Simulation summary

| compound | symmetry | case | theory | remark | result |
|---|---|---|---|---|---|
| α-cristobalite SiO$_2$(101) with a single-silanol density of 4.9 nm⁻² | - | band of the skeletal bend at N bonded to two C and Hf (mixed with the Hf-N stretch of N bonded to two C and Hf; rock of CH3 bonded to N; one mode per cell) at the reacting site after the step O-H* + HfCp(NMe2)3 → O-Hf(C5H5)(NMe2)2* + HNMe2, slab model with a cell area of 1.6 nm² | rev-vdW-DF2 | not checked against measurements; the product may have lower forms | infrared intensity (per cell, field normal to the surface) 0.2 km/mol |
| CaAl$_2$Si$_2$ | P$\bar{3}$m1 | r2SCAN-optimized geometry | HSE06 + Boltzmann transport with a constant mean free path | the same calculation in r2SCAN missed its lab check; its Fermi surface is small, so slight doping could change this greatly; a component's sign depends on the scattering that is assumed; may not be converged; so anisotropic that a polycrystal's value can lie far from the mean | ordinary weak-field Hall coefficient at 295 K (negative if electron-like) (field along a) -52.3 ×10⁻¹⁰ m³/C; ordinary weak-field Hall coefficient at 295 K (negative if electron-like) (field along c) -71.7 ×10⁻¹⁰ m³/C; ordinary weak-field Hall coefficient at 295 K (negative if electron-like) (averaged over directions) -58.8 ×10⁻¹⁰ m³/C |
| 4H-SiC | P63mc | B on C's site next to interstitial C, 4H polytype, charge -1, on the C site with 4 Si at 1.89 Å, atom: C with 1 B at 1.45 Å and 3 Si at 1.78 to 1.93 Å, part of the defect | DFT-r2SCAN | - | Bader charge of C (ground state) -2.73 e |
| the gas-phase dissociation Li(MeCp)⁺ → Li⁺ + MeCp | - | - | ωB97M-V//ωB97X-D3(BJ) | not checked against measurements | dissociation energy at 0 K 1.65 eV |
| stepped Cl-covered Si(001)-(2×1) with SB steps of the rebonded type | - | reaction SiH4(g) + Cl* → H* + SiH3Cl(g) (exchange with a surface group; the two bonds swap partners) at a surface Si atom that is rebonded to a step, 4.73 nm² simulation cell | transition-state theory on ωB97M-V//r2SCAN+rVV10 with a CCSD(T) cluster correction | not checked against measurements | log10 of the rate of crossing the barrier in s⁻¹ (from the gas at 1 Torr, per free site, 400 °C) -8.6; log10 of the rate of crossing the barrier in s⁻¹ (from the gas at 1 Torr, per free site, 600 °C) -5.9; log10 of the rate of crossing the barrier in s⁻¹ (from the gas at 1 Torr, per free site, 800 °C) -4.1; log10 of the rate of crossing the barrier in s⁻¹ (from the gas at 1 Torr, per free site, 1000 °C) -2.8; log10 of the rate constant of crossing the barrier in s⁻¹ (from the adsorbed state, 400 °C) -1.5; log10 of the rate constant of crossing the barrier in s⁻¹ (from the adsorbed state, 600 °C) 1.6 |
| a shorted capacitor of tetragonal (P4mm) BaTiO3 (001) between Cr(001) electrodes | - | 16 cation planes thick, ending in TiO2 below and BaO above, bcc Cr strained to fit the film, single domain, polarized away from the top interface, planes counted from the interface that the polarization points away from | r2SCAN+rVV10 | not checked against measurements; an interface reacted | density of states at the Fermi level in cation plane 7 0.0032 per eV per cation; density of states at the Fermi level in cation plane 8 0.19 per eV per cation; density of states at the Fermi level in cation plane 9 0.0023 per eV per cation; density of states at the Fermi level in cation plane 10 0.17 per eV per cation; density of states at the Fermi level in cation plane 11 0.0022 per eV per cation; density of states at the Fermi level in cation plane 12 0.19 per eV per cation |
| amorphous In-Ga-Zn-O (In:Ga:Zn = 2:2:1) | - | Ga atom (bonded to 4 O; 3.22 Å from the defect) at interstitial H (charge +1; as a hydroxyl; nearest metals In at 2.6 Å, In at 2.8 Å, In at 2.9 Å, In at 3.0 Å and Ga at 3.1 Å) | HSE06 on r2SCAN geometries | such values missed their lab check; a learned potential made the glass | quadrupole coupling C_Q of ⁷¹Ga -15.9 MHz |
| Mo atom occupying an Zr site in amorphous ZrB$_2$ | - | averaged over sites | PBEsol on r2SCAN geometries | not checked against measurements; a learned potential made the glass | substitution energy (against bulk Mo and bulk Zr) 1.14 eV |
| bare Mo(110) | - | MoOF4 adsorbed on a full inhibitor layer of butanethiol (bound by BuSH → C4H9S* + ½ H2; 5.9 per nm²), 1.54 nm² cell | r2SCAN+rVV10 | it binds more strongly between the inhibitors; the adsorbed precursor is ionized, so this holds only at about one per cell | shortest distance from the molecule's Mo to an inhibitor's H 2.66 Å; height of the precursor's Mo above the undisturbed layer's top heavy atom 2.7 Å; net Bader charge of the adsorbed molecule -0.63 e |
| AlN(0001) with NH$_2$ on three of every four top Al atoms and NH$_3$ on the fourth, with adsorbed XeF$_2$ | - | coverage 1.00 per nm², reacted: split into Xe (unbound), F (unbound) and F (on Al), 2 Xe-F bonds opened | RPBE-D3//r2SCAN+rVV10 | not checked against measurements; the slab has an unscreened polarization field; other products may be lower | reactive adsorption energy from the gas (negative if exothermic) -4.17 eV |
| HZO | Pc | Ti$_\text{Hf}$, polar orthorhombic phase, Hf and Zr in alternate (001) planes, charge +2, spin 1, about C1 symmetry, nucleus: Ti with 7 O at 1.90 to 2.21 Å, part of the defect, 2.21 Å from the atom with the most spin | DD-PBE0 on HSE06 geometries | a lower, rearranged state exists | net spin on the atom (in its Voronoi cell) -0.056 electrons |
| clean Ru(0001) | - | C atom (bonded to F and 2 C, and to Ru of the surface; C-F 1.38 Å, C-C 1.47 to 1.50 Å, C-surface Ru 2.15 Å) of intact adsorbed hexafluorobutadiene, surface coverage 0.99 nm⁻² | r2SCAN ΔSCF on r2SCAN+rVV10 geometries | its lab check passed, but had no case like this | core-level C 1s binding energy (from the Fermi level, calibrated to one measured line) 285.49 eV |
| β-Si$_3$N$_4$(0001) terminated with 6.0 NH$_2$ and 6.0 NH groups per nm² | - | reaction N-Si(SiCl3)Cl2* + H → N-Si(SiCl3)Cl* + HCl (ligand's removal by a hydrogen atom; following N-H* + Si2Cl6 → N-Si(SiCl3)Cl2* + HCl; the grafted Si is bonded to one NH of the surface; SiCl3 = trichlorosilyl), 1.50 nm² simulation cell | transition-state theory on HSE06-D3(BJ)//r2SCAN+rVV10 | not checked against measurements | log10 of the rate of crossing the barrier in s⁻¹ (from the gas at 1 Torr, per free site, 100 °C) -2.8; log10 of the rate of crossing the barrier in s⁻¹ (from the gas at 1 Torr, per free site, 200 °C) -1.1; log10 of the rate of crossing the barrier in s⁻¹ (from the gas at 1 Torr, per free site, 300 °C) 0.0; log10 of the rate of crossing the barrier in s⁻¹ (from the gas at 1 Torr, per free site, 400 °C) 0.8 |
| an isolated pair of neutral Mg and Sr atoms | - | lowest electronic state found, head-on collision, by centre-of-mass energy | scalar-relativistic PBE0 | not checked against measurements | distance of closest approach (at 1000 eV) 0.4922 Å; distance of closest approach (at 3000 eV) 0.3206 Å |
| free-standing (011) slab of polar orthorhombic (Pca21) ZrO$_2$ with 5 cation layers | - | bulk P ∥ c, clean slab | HSE06 on r2SCAN+rVV10 geometries | not checked against measurements; it may have no barrier to the lower form; only metastable | vacuum level at the polarization's positive face minus that at its negative face -1.43 eV |
| rutile titanium dioxide | P4$_2$/mnm | Mn$_\text{i}$ | DFT-HSE06 | a lower state may be missing; this method missed its lab check on levels | zero phonon line (hole capture at charge +3) 2.05 eV; relaxation energy (hole capture at charge +3) 1.40 eV; mean phonon energy (hole capture at charge +3) 67 meV; lower bound on the Huang Rhys factor (hole capture at charge +3) 20.8; classical barrier to nonradiative capture (hole capture at charge +3) 0.08 eV |
| alpha-alumina | R$\bar{3}$c | H$_\text{i}$-Ge$_\text{Al}$ complex, charge -1, spin 1/2, about C3 symmetry, nucleus: Ge with 1 H at 1.48 Å and 3 O at 1.95 Å, part of the defect and with the most spin | PBEsol on HSE06 geometries | the isotropic part lacks core polarization | isotropic ⁷³Ge hyperfine coupling a -1061 MHz; axial ⁷³Ge hyperfine coupling b (A∥ = a + 2b) -15.2 MHz |
| IGZO | P2/m | v$_\text{In}$-Li$_\text{Zn}$ complex, cation-ordered structure, In site coordinated by 6 O, average distance 2.19 Å, total magnetic moment 2 μB for q = 0 and 1 μB for q = -1 | DFT-r2SCAN | the same atoms are lower as another defect | mass-weighted displacement ΔQ between the charge states (0/-1) 1.72 amu^½ Å; largest displacement of an atom between the charge states (0/-1) 0.11 Å |
| O$_3$ adsorbed on the clean p(2×2) Si$_{0.5}$Ge$_{0.5}$(100) surface with buckled dimers | - | adsorbed as the whole molecule, 0.82 per square nanometre | rev-vdW-DF2//r2SCAN+rVV10 | the same calculation in r2SCAN+rVV10 missed its lab check; one random arrangement of the alloy; at best metastable, as a reacted form is lower in r2SCAN+rVV10 | adsorption energy (negative if bound) -3.99 eV |
| amorphous In-Ga-Zn-O (In:Ga:Zn = 1:3:6) | - | H atom (neighbours Ga at 1.70 Å (which has 3 O), Zn at 1.78 Å (3 O); nearest O at 2.63 and 2.76 Å) at an O vacancy holding one H (charge +1; as H on metal; the missing O was bonded to 1 In, 1 Ga and 2 Zn; nearest metals Ga at 1.9 Å, Zn at 2.0 Å, Zn at 2.4 Å, In at 2.8 Å and Zn at 3.6 Å) | DFT-r2SCAN | such values missed their lab check, which had only other elements; a learned potential made the glass | quadrupole coupling C_Q of ²H 0.049 MHz; field-gradient asymmetry η 0.58 |
| wurtzite Al$_{0.75}$Sc$_{0.25}$N with substitutional Be on 6.25% of cations, charge-compensated by N vacancies on 2.08% of the N sublattice | - | zero external stress, random alloy modelled by one Al$_{33}$Sc$_{12}$Be$_3$N$_{47}$ SQS | DFT-r2SCAN | - | static permittivity perpendicular to c (at fixed strain) 9.55; static permittivity along c (at fixed strain) 11.77 |
| amorphous In-Ga oxide (In:Ga = 1:5) | - | Ga atom (bonded to 5 O; 3.52 Å from the defect) at interstitial H (charge +1; as a hydroxyl; nearest metals In at 2.4 Å, Ga at 2.5 Å, In at 2.6 Å, Ga at 3.0 Å and Ga at 3.4 Å) | DFT-r2SCAN | not checked against measurements; a learned potential made the glass; without the cell's charged background, about 0.2 eV higher per unit of positive charge; with the core hole its sign may differ | initial-state Ga 1s binding-energy shift (relative to its element's mean in the defect-free film) 0.02 eV; initial-state Ga 1s binding-energy shift (relative to the same atom without the defect) 0.01 eV |
| ion-pair process e⁻ + GeCl$_2$(PH$_3$) → [GeCl$_2$]⁻ + [PH$_3$]⁺ + e⁻ (gas phase) | - | - | CCSD(T)//ωB97X-D3(BJ) | not checked against measurements | thermochemical threshold energy at 0 K 8.72 eV |
| O diffusion into the Al-terminated RuAl(100) surface | - | 1.4 O/nm², most stable site at depth ≤ 2.15 Å → most stable site at 2.15–4.3 Å depth | r2SCAN+rVV10 on rescaled rev-vdW-DF2 geometries | not checked against measurements | overall barrier (without zero-point energy) 1.23 eV |